DFT results

At the r2SCAN level, a silver substitutional on iridium (Ag_Ir) in Ir₄Cu (space group I4/m) (6.25% Ag doping) shows a mean density of states in a window of roughly ±0.4 eV centred on E_F of 0.862 states/eV per atom.
According to OFR2, Sn substituting for Al in Sc2ZnAl2 (space group P4/mbm) (1 in 16) has a mean density of states in a window of roughly ±0.4 eV centred on E_F of 0.507 states/eV per atom.
At the HSE06 level, a neutral tellurium vacancy (V_Te) (site 2 of 6) in TiMoSeTe₃ (space group P3m1) (vs. pure elements, 36 atoms/cell) (remark: doubtful: it includes the strain energy of another functional's geometry) shows a ΔE_f of 0.27 eV.
According to r²SCAN+SOC, a neutral nitrogen vacancy (V_N) (next to 2 Ti and 4 Zr) in Hf₃Zr₃Ti₂N₈ (space group Cm) (48-atom supercell) has a mean density of states in a window of roughly ±0.4 eV centred on E_F of 0.367 states/eV per atom.
According to r²SCAN+D3(BJ)-ATM, the (010) facet of PtCu₂Al (space group C2/m) (8.3-Å-thick slab) has a specific surface energy of 2.16 J m-2.
According to mBJ, a tin substitutional on antimony (Sn_Sb) in ScSbO₄ (space group I4₁md) (1 of 4 replaced) has a net spin magnetic moment per cell of 1 μB and a largest atomic spin magnetic moment of 0.397 μB.
At the PBEsol level, a neutral magnesium vacancy (V_Mg) (site 1 of 2) in Mg₂IrCuO₆ (space group R3) (40-atom supercell) shows a mean density of states in a window of roughly ±0.4 eV centred on E_F of 0.593 states/eV per atom.
At the r2SCAN level, Be₂Ge₂PSb₂As (space group P1) shows a density ρ of 4.884 g/cc, a mean NN distance of 2.301 Å, a unit-cell edge length a of 5.587 Å, a lattice parameter b of 5.596 Å, a c-axis length of 6.830 Å and a mean separation ⟨d⟩ between arsenic and its 4 closest neighbors of 2.359 Å.
At the HSE06+BSE level, Na₂CaBr₄ (space group C2/m) shows a binding energy of the lowest zero-momentum exciton of 0.675 eV, an E_X (lowest bright state) of 4.838 eV and a 589 nm refractive index with excitonic contributions included of 1.891.
According to OFR2, Ti₅Mo₂C₇ (space group R3̄m) has a mean density of states in a window of roughly ±0.4 eV centred on E_F of 0.285 states/eV per atom.
At the PBEsol level, the (0001) facet of Ba₃Sr₃Ca (space group P6₃/m) (3.4-Å-thick slab) shows a mean density of states in a window of roughly ±0.2 eV centred on E_F of 2.751 states/eV per atom.
At the LDA level, Fe substituting for Zn (site 2 of 2) in HZn2BO4 (space group P21) (1 in 8) shows a computed energy of the lowest unoccupied state relative to the highest occupied state of 0.000 eV.